Calculations on Sc2Se3 in R-3c, #167 with r²SCAN+rVV10 yield an energy of formation of -1.93 eV/atom.
Calculations on La2WO5 in C2/m, #12 with DFT-r2SCAN yield an energy of formation of -3.19 eV/atom.
With DFT-r2SCAN, we obtain for MoMnGe in Pnma, #62 an energy of formation of -0.13 eV/atom.
Calculations on Ga3CrTe6 in C2/m, #12 with r²SCAN+rVV10 yield an energy of formation of -0.39 eV/atom.